Co9AgCu2 [P-1], P-1 order with 67% unlike pairs | DFT-HSE06 | D(E) averaged from about 0.4 eV below to about 0.4 eV above EF 0.301 states/eV per atom | spin polarization P close to the Fermi level -32.99 % | maximum site-projected spin moment 2.117 μB
CoNi4 [I4/m] | MACE-MPA-0 (machine-learned potential) | enthalpy of formation 0.00 eV per atom
Au3SnSr [P4/nmm] | DFT-r2SCAN | calculated band-gap energy 0.00 eV
matlockite-type BiIO | rVV10 (remark: doubtful) | directional harmonic mean hole mass ⟨1/mh*⟩⁻¹ 0.636 m0
Cs2MgS4Sn [I-42m] | PET-MAD-S 1.6 (machine-learned potential) | Voigt–Reuss–Hill shear modulus 14.37 GPa | isotropic Young's modulus in the Voigt–Reuss–Hill (VRH) scheme 36.08 GPa | C11 45.61 GPa | C12 8.39 GPa | C13 7.35 GPa | C33 94.99 GPa
AlCuSTe [Ama2] | DFT-r2SCAN | enthalpy of formation -0.59 eV per atom
YbPd5Al2 [I4/mmm] | DFT-PBEsol | C44 75.57 GPa | VRH Poisson's ratio 0.319 | polycrystalline P-wave velocity 4.670 km s⁻¹ | polycrystalline transverse sound velocity 2.406 km s⁻¹ | θD^el 322.8 K
CdZnSeTe [Pmm2] | DFT-PBEsol | average electron effective mass 0.06 m0
NiP2U [P4/nmm], ε_biax = +0.5% in the (001) plane | DFT-r2SCAN | D(E) averaged from about 0.2 eV below to about 0.2 eV above EF 0.649 states/eV per atom | spin polarization P close to the Fermi level 63.70 % | maximum site-projected spin moment 1.698 μB
NiTa7 [I4/mmm] | PBEsol+DMFT | largest long-lived d-shell local moment in the paramagnetic state 0.056 μB | maximum short-time (τ = 0) d-shell moment 1.084 μB | mass enhancement m*/m 1.026
CGe7Si2 [R3m] | SOGGA | V/N 19.7 A^3/atom
In4S3Si [P2/c] | DFT-HSE06 (remark: doubtful: it includes the strain energy of another functional's geometry) | enthalpy of formation -0.29 eV per atom
Au4Sc4SeTe7 [R3m] | DFT-PBEsol | enthalpy of formation -0.59 eV per atom
PbTi2HfO6 [Fm-3m], at 8 GPa | optB86b-vdW (remark: doubtful) | total magnetic moment per atom 0.10 μB per atom
SrMgAg2In2 [P-3m1], +1% biaxial strain in the (0001) plane, other dimensions held | r2SCAN+SOC (remark: doubtful) | total energy per atom referenced to zero strain 2.260 meV per atom
AsHfSbTi [P6_3mc] | PET-MAD-S 1.6 (machine-learned potential) | compression modulus 97 GPa